r²SCAN predicts that ordered Sc3GeTe1.5S0.5 (space group C2/m) has an optical absorption per unit volume of a small spherical particle in water between 400 and 700 nm of 15 μm²/μm³ and an optical absorption per unit volume of a small spherical particle in water between 700 and 1350 nm of 5.8 μm²/μm³.
r²SCAN predicts that Sn4PdNiCa2 (space group Amm2) has an ε″ (interband, 0.5 eV) of 34, an ε″ (interband, 0.75 eV) of 30, an ε″ (interband, 1 eV) of 18, an ε″ (interband, 1.25 eV) of 19, an ε″ (interband, 1.5 eV) of 18 and an ε″ (interband, 2 eV) of 18.
r²SCAN predicts that In2MgN2 (space group R-3m) has an in-plane (ab) hole effective mass of 4.2 mₑ and a hole effective mass along [001] of 0.20 mₑ.
r²SCAN gives Y5ScAl4 (space group P4/mmm) a shear modulus of 38.2 GPa, a Young's modulus E of 94.9 GPa, a Poisson coefficient of 0.24, a ρ of 4.02 g/cm3, an inverse volume compressibility of 61.1 GPa and an elastic anisotropy (universal index) of 2.4.